Calculated properties

- Nb3N4 (C2/c), no spin: r²SCAN calculated bandgap energy 0.0 eV
- CsRbPbSn (No. 15): r2SCAN+rVV10 bulk modulus K 12 GPa
- Si2O3NH (R3m): DD-RSH-CAM calculated bandgap energy 9.6 eV
- AgVNO5 (P21/c): r2SCAN+U+rVV10 V/N 13 A^3/atom
- MnV$_{4}$O$_{5}$ (No. 12): r2SCAN+U modulus of rigidity 96 GPa, E-modulus 244 GPa
- Si$_{9}$CO$_{20}$ (No. 82): PBE0 V/N 14 A^3/atom
- lithium gallium telluride (LiGaTe$_{2}$) (No. 33): r2SCANh formation energy -0.8 eV/atom
- V4Mo9N14 (P63/m): r²SCAN formation energy -0.8 eV/atom
- LaScHfO$_{5}$ (No. 58): r²SCAN V/N 13 A^3/atom
- HfIr$_{12}$In$_{3}$B$_{2}$ (No. 115): r²SCAN theoretical density 18.05 g cm⁻³, energy relative to competing phases 13 meV per atom, energy of cohesion 6.55 eV/atom, electronic DOS g(E$_{F}$) 0.44 per eV per atom
- InGaGe$_{2}$Te (105) (No. 74): r2SCAN+rVV10 surface energy 0.7 J/m²
- Mg$_{2}$Al$_{2}$C$_{2}$S (0001) (No. 166): r2SCAN+rVV10 surface energy 1.6 J/m²
- Ru$_{7}$C (No. 164): r²SCAN V/N 13 A^3/atom
- Ni$_{3}$Ge$_{2}$ (No. 166): r²SCAN modulus of rigidity 74 GPa, E-modulus 192 GPa
- Sc4As3 (Pnma), (102) surface: r2SCAN+rVV10 surface energy 1.3 J/m²
- Ba$_{3}$Nb$_{2}$Mo$_{2}$O$_{12}$ (No. 166), double counting: following, bands: r2scan, kelvin: 600: r2SCAN+DMFT at 600 K, paramagnetic gap in the paramagnetic DMFT spectral function 0.0 eV, max. long-lived local moment m$_{z}$ (DMFT, PM phase) 1.21 μ_B, maximum instantaneous local moment along a single axis (DMFT) 1.93 μ_B
- Ti3MnFe2N (F-43m): r²SCAN theoretical density 6.13 g cm⁻³, energy relative to competing phases 19 meV per atom, energy of cohesion 5.18 eV/atom, electronic DOS g(E$_{F}$) 0.55 per eV per atom
- CoHfS$_{3}$ (No. 156): r2SCAN+rVV10 theoretical density 5.42 g cm⁻³, energy relative to competing phases 25 meV per atom, energy of cohesion 5.44 eV/atom, electronic DOS g(E$_{F}$) 0.09 per eV per atom
- ScSn2Bi3 (R-3m): r2SCAN+rVV10 total magnetic moment per atom 0.0 μB per atom
- CoHfO$_{3}$ (No. 62): r2SCAN+U stabilisation energy of spiral magnetic order with respect to the lowest-energy collinear order 1.5 meV per magnetic atom, spin rotation per unit length along the spiral propagation direction 420 ° per nm, spin-spiral period 9 Å, spin-spiral turn angle between the closest neighbors that turn, measured from collinear alignment 70 deg
- Cs3Ag2AuBi2 (C2/m): r²SCAN theoretical density 6.58 g cm⁻³, energy relative to competing phases 14 meV per atom, energy of cohesion 2.36 eV/atom
- InReO$_{4}$ (No. 109): r²SCAN maximum local magnetic moment 0.88 μ_B, magnetization 0.00 T, FM stabilisation energy against the most favourable competing order -12 meV per magnetic atom
- Nb2W3Mo4 (P-3m1), (11-21) surface: r²SCAN E$_{vac}$ − E$_{F}$ 4.2 eV
- FeCo$_{2}$Rh$_{3}$ (No. 65): r²SCAN formation energy -0.1 eV/atom
- Al2B5 (C2/m): r²SCAN theoretical density 2.92 g cm⁻³, energy relative to competing phases 26 meV per atom, electronic DOS g(E$_{F}$) 0.15 per eV per atom
- hexagonal SrLaMn3Pd9Sb3P4 (P-6): r²SCAN formation energy -0.7 eV/atom
- NaFeS$_{2}$ (101) (No. 122): r²SCAN surface energy 0.5 J/m²
- Na$_{2}$AgSiO$_{4}$ (No. 129): HSE06 calculated minimum vertical gap between the valence and conduction bands 1.93 eV
- Ti2Nb3C (C2): r²SCAN V/N 16 A^3/atom
- Ba$_{2}$TeF$_{2}$ (103) (No. 139): r2SCAN+rVV10 surface energy 0.5 J/m²
- Er2Ga3N5 (Pca21), no spin: r²SCAN V/N 13 A^3/atom
- ZnInGeN$_{3}$ (No. 33): r²SCAN V/N 13 A^3/atom